crystal, symmetry, functional, result
tetragonal Al4 Cu1 Ga1 Se8, P-42m, "MPB, on r2SCAN with the gap of HSE06", least pitch of two waveguides at 1310 nm 1421 nm
chalcopyrite ZnGeSb2, I-42d, r2SCAN+rVV10, formation energy -0.03 eV/atom
trigonal O1 Si3 Y1, P-3m1, r2SCAN meta-GGA, shear modulus 68 GPa; Young's modulus 168 GPa
As2SeS2, P21/c, r2SCAN+rVV10, lattice thermal conductivity along a at 300 K by the Boltzmann equation in r2SCAN 0.83 W/(m K); lattice thermal conductivity along b at 300 K by the Boltzmann equation in r2SCAN 1.33 W/(m K); lattice thermal conductivity along c at 300 K by the Boltzmann equation in r2SCAN 2.31 W/(m K); free path beyond which half of the heat is carried at 300 K by the Boltzmann equation in r2SCAN 27.4 nm; mean lattice thermal conductivity with one isotope of each element at 300 K by the Boltzmann equation in r2SCAN 1.46 W/(m K); share of the heat-carrying phonons' scattering that is by four-phonon collisions at 300 K by the Boltzmann equation in r2SCAN 9.8 %
rhombohedral Hf4 Na1 S7, R3m, r2SCAN+rVV10, volume 20.5 Å³/atom
orthorhombic Cr1 N4 Zn3, Pmn2_1, HSE06 hybrid DFT, lattice thermal conductivity along a at 300 K by the Boltzmann equation in HSE06 26.19 W/(m K); lattice thermal conductivity along b at 300 K by the Boltzmann equation in HSE06 25.16 W/(m K); lattice thermal conductivity along c at 300 K by the Boltzmann equation in HSE06 28.50 W/(m K); free path beyond which half of the heat is carried at 300 K by the Boltzmann equation in HSE06 325.1 nm; mean lattice thermal conductivity with one isotope of each element at 300 K by the Boltzmann equation in HSE06 27.42 W/(m K); share of the heat-carrying phonons' scattering that is by four-phonon collisions at 300 K by the Boltzmann equation in HSE06 5.9 %
CsCuSiTe3, C2221, r2SCAN+rVV10, density 5.00 g/cm³; energy above competing phases 26 meV/atom; cohesive energy 3.34 eV/atom
monoclinic Ag2 Al1 As4 In1 K4, C2/m, r2SCAN+rVV10, volume 25.7 Å³/atom